Calculated properties

* ring cleavage of cyclo[BBB]* to give BBB* on the (211) facet of Rh: optB88-vdW//rev-vdW-DF2 (remark: the same calculation in rev-vdW-DF2 missed its lab check; the saddle has no imaginary mode on a rigid slab; the barrier may be too low, as DFT didn't follow the whole path) reaction barrier measured from the adsorbed reactant 0.05 eV
* isolated system of one neutral selenium atom and one neutral iodine atom, sign convention: + for a positive I end, state: lowest found: scalar-relativistic r2SCAN dipole moment at a separation of 0.3 Å -1.76 D, dipole moment at a separation of 0.35 Å -2.43 D, dipole moment at a separation of 0.4 Å -1.37 D, dipole moment at a separation of 0.45 Å -2.45 D, dipole moment at a separation of 0.5 Å -0.24 D, dipole moment at a separation of 0.6 Å -0.04 D
* reaction MoO2Br2(g) + 4 BH3(g) → Mo(s) + 2 BH2Br(g) + 2 BH2OH(g) + H2(g): rev-vdW-DF2 (remark: this method missed its lab check, putting depositions too far uphill) ΔE_rxn (electronic) -3.95 eV, reaction free energy ΔG(T = 200 °C, p_i = 1 bar for each gas) -3.70 eV, reaction free energy ΔG(T = 300 °C, p_i = 1 bar for each gas) -3.70 eV, reaction free energy ΔG(T = 400 °C, p_i = 1 bar for each gas) -3.69 eV
* the gas-phase dissociation ZnEt2(NMe3)⁺ → ZnEt2 + NMe3⁺: ωB97M-V//ωB97X-D3(BJ) (remark: not checked against measurements) dissociation energy D_0 1.16 eV
* substitutional C at a top-layer Sc site of the Sc-terminated ScSi(010) surface, axes c < a < b, C relaxes off the site: rev-vdW-DF2 h_C above the clean-surface top atomic plane -0.23 Å, off-site relaxation distance of carbon 1.87 Å, C–Si nearest-neighbour distance 1.84 Å, C–Sc nearest-neighbour distance 2.08 Å, Bader charge of the carbon atom -2.16 e, maximum host-atom displacement 0.27 Å
* SiO₂ film on (112̄0)-oriented 4H-SiC, O vacancy (charge 0; 0.6 Å into the amorphous SiO2 from the interface; nearest its centre are C at 1.3 Å, Si at 1.4 Å and O at 2.3 Å) in a stack: PBEsol on HSE06 geometries (remark: atoms' shifts narrowly missed their lab check; one small model of the interface) defect-induced initial-state ΔE_B(C 1s) for one atom at a distance of 1.3 Å from the defect center -1.00 eV, defect-induced initial-state ΔE_B(Si 2p) for one atom at a distance of 1.4 Å from the defect center 0.50 eV, defect-induced initial-state ΔE_B(O 1s) for one atom at a distance of 2.3 Å from the defect center 0.12 eV, defect-induced initial-state ΔE_B(Si 2p) for one atom at a distance of 2.4 Å from the defect center -0.06 eV, defect-induced initial-state ΔE_B(O 1s) for one atom at a distance of 2.4 Å from the defect center 0.08 eV, defect-induced chemical shift of the oxygen 1s binding energy (initial state, one atom, lower-valued of 2 environments at 2.6 Å from the defect centre) 0.04 eV
* gaseous BCl2(OEt)⁻, doublet, anion of: dichloro(ethoxy)borane: ωB97X-D3(BJ) (remark: the ion is at best metastable) distance between the central B atom and a coordinating Cl atom 1.906 Å, interatomic distance d(B-O) 1.410 Å, θ(Cl–B–Cl) 109 deg, angle subtended at B by Cl and O 113 deg
* N_O defect in a-In-Ga-Zn-O with a cation ratio of In:Ga:Zn = 2:2:1, site: O, original bonds: O–Ga 1.86 Å, O–Ga 1.92 Å, O–In 2.17 Å: HISS (remark: a learned potential made the glass; not checked against measurements, and a related check on crystals missed; a single hole may be bound too weakly; one site in one model) correlation energy U 0.50 eV
* the gas-phase reaction Hf(CH3O)(MeCp)2(CH3) + B(OH)(OSiH3)2 → Hf(OB(OSiH3)2)(CH3O)(MeCp)(CH3) + MeCpH, second reactant: a molecular model of boron's hydroxyl; surface modeled: silica; MeCpH: 1-methylcyclopentadiene: PW6B95-D3(BJ)//ωB97X-D3(BJ) (remark: not checked against measurements; part of the path wasn't followed, so the barrier may be higher) enthalpic barrier at 298 K from infinitely separated reactants along the singlet reaction path 68.1 kJ/mol
* InGaZnO₄ (amorphous, quench rate = 270 K/ps), In atom (bonded to 5 O at 2.03 to 2.42 Å), pristine, quenched model 3: HSE06 on r2SCAN geometries (remark: such values missed their lab check, which had only other elements; a learned potential made the glass) ¹¹⁵In NMR quadrupolar coupling parameter C_Q 247 MHz
* a-InGaZnO (In:Ga:Zn = 10:1:1), In atom (bonded to 5 O and 1 H; to 5 O without the defect; 1.83 Å from the defect) at interstitial H (charge -1; as H on metal; nearest metals In at 1.8 Å, In at 1.8 Å, In at 3.2 Å, In at 3.3 Å and In at 3.5 Å): DFT (r2SCAN) (remark: such values missed their lab check, which had only other elements; a learned potential made the glass; usually not the lowest form at this charge; includes a lasting rearrangement of the glass) ¹¹⁵In NMR quadrupolar coupling parameter C_Q -163 MHz, electric field gradient asymmetry parameter 0.07
* carbon (#227), yttrium on a lattice site, under the most favourable growth conditions for the dopant, Δμ_Y = -1.45 eV and Δμ_C = 0.12 eV relative to the elemental phases: r2SCAN with HSE06 band edges (remark: not converged with the cell's size; an unsure finite-size correction; not checked against measurements) formation energy in the +2 charge state with the Fermi level at the valence band maximum 16.66 eV
* gas-phase reaction GaCl2(NEtMe) → GaHCl2 + MeN=CHMe: transition-state theory on ωB97M-V//PBE0-D3(BJ) (remark: not checked against measurements) log10[k∞(200 °C)/s⁻¹] -5.5, log10[k∞(300 °C)/s⁻¹] -2.2, log10[k∞(400 °C)/s⁻¹] 0.1
* amorphous Ga₂O₃, Ga atom (bonded to 4 O; 3.64 Å from the defect) at an O vacancy holding two H (charge 0; as two H on metals; the missing O was bonded to 4 Ga; nearest metals Ga at 1.8 Å, Ga at 2.1 Å, Ga at 2.2 Å, Ga at 2.3 Å and Ga at 3.2 Å): LAK on r2SCAN geometries (remark: such values missed their lab check; a learned potential made the glass) ⁷¹Ga quadrupolar coupling constant C_Q -18.4 MHz
* gas-phase dissociative electron attachment e⁻ + borazine → H5B3N3 (SMILES [B]1NBNBN1) + H⁻: PBE0-D3(BJ)//ωB97X-D3(BJ) (remark: not checked against measurements) thermodynamic threshold energy at 0 K 3.83 eV
* a-InGaZnO (In:Ga:Zn = 3:1:1), O atom (neighbours Ga at 1.91 Å (which has 5 O), Ga at 2.08 Å (5 O), In at 2.18 Å (6 O), In at 2.19 Å (6 O)), pristine, quenched model 1, 1 eV broadening, energies calibrated against the measured ZnO peak: LAK with a full core hole on r2SCAN geometries (remark: not checked against measurements; a learned potential made the glass) oxygen K-edge photoabsorption cross section at peak 1 of 2 1.21 Mb, O K-edge XAS intensity at the top of peak 2 of 2 (as a cross section) 1.00 Mb